Calculations on a N-on-C substitution in orthorhombic dicobalt carbide (biaxial ε∥ = +3.6% on (001), 12.5% N) with DFT (PBEsol) (remark: doubtful) yield a density of states within about 0.4 eV of the Fermi energy of 1.031 states/eV per atom.

With DFT (PBE), we obtain for substitutional Ta in bcc gold (sublattice concentration 1/32) a density of states within about 0.4 eV of the Fermi energy of 0.296 states/eV per atom.

Calculations on the neutral Zn vacancy (12-fold site) in NaZn13 in Fm-3c (28-atom supercell) with DFT (PBEsol) yield a density of states within about 0.4 eV of the Fermi energy of 0.236 states/eV per atom.

With BLYP, we obtain for Re substituting for Mo in β-MoB2 in R-3m (12.5% Re) a density of states within about 0.4 eV of the Fermi energy of 0.274 states/eV per atom.

With PBE+D3(BJ), we obtain for SnMoS2Se2 in P3m1 a density of states within about 0.4 eV of the Fermi energy of 0.247 states/eV per atom.

Calculations on RhB (rhodium monoboride) in P6_3/mmc with DFT (PBEsol) yield a density of states within about 0.4 eV of the Fermi energy of 0.131 states/eV per atom.

With DFT (PBE), we obtain for the neutral S vacancy in Hf2S (dihafnium sulfide) in P6_3/mmc (24-atom supercell) a density of states within about 0.4 eV of the Fermi energy of 0.482 states/eV per atom.

With r2SCAN meta-GGA, we obtain for SnGe in P2_1/m a density of states within about 0.4 eV of the Fermi energy of 0.079 states/eV per atom.

Calculations on an Ag-on-Cu substitution in NiCuAl2 in P4/mmm (25% Ag doping) with rSCAN yield a density of states within about 0.4 eV of the Fermi energy of 0.225 states/eV per atom.

Calculations on a Mo-on-Mn substitution in manganese aluminum boride MAB phase (sublattice concentration 1/10) with DFT (PBEsol) yield a density of states within about 0.4 eV of the Fermi energy of 0.578 states/eV per atom, a spin polarization P close to the Fermi level of 18.67 %, a net spin magnetisation per cell of 3.162 μ_B and a highest spin moment of any atom of 0.475 μ_B.

Calculations on YIn3N4 in Pm-3m with WC yield a density of states within about 0.4 eV of the Fermi energy of 0.049 states/eV per atom.

Calculations on LiPt in Pm-3m with DFT (PBE) yield a density of states within about 0.4 eV of the Fermi energy of 0.399 states/eV per atom.

With DFT-LDA, we obtain for Ti3AlCrN5 in Cm a density of states within about 0.4 eV of the Fermi energy of 0.403 states/eV per atom, a spin polarization P close to the Fermi level of -1.05 % and a highest spin moment of any atom of 1.577 μ_B.

With DFT (PBEsol), we obtain for a C-on-B substitution (next to 2 B) in CoNiB2 in Amm2 (25% C doping) (remark: doubtful: the average over energy may be far from the value at the Fermi level itself, and can even change the other way) a density of states within about 0.4 eV of the Fermi energy of 0.482 states/eV per atom.

With r2SCAN meta-GGA, we obtain for Pt3SiGe in Cmcm a density of states within about 0.4 eV of the Fermi energy of 0.367 states/eV per atom.

Calculations on CoNiSi4 in R-3m with r2SCAN meta-GGA yield a density of states within about 0.4 eV of the Fermi energy of 0.176 states/eV per atom.